formula, space group, system, method, result
SnVSe₄, -, "S atom occupying a Se lattice site (next to 2 Sn and 1 V) in a sheet, 12.5% S", r²SCAN, lattice constant a 3.605 Å; lattice constant b 12.66 Å; height between the outermost atoms 3.266 Å; mean distance from the doped site to its 3 nearest neighbours 2.522 Å; change in area per atom -1.157 %
CaPdZnGa, R3m, -, r²SCAN, lattice constant a 4.350 Å; lattice constant c 15.19 Å; density 5.635 g/cm³; mean distance to the nearest neighbour 2.652 Å; shortest distance between two atoms 2.515 Å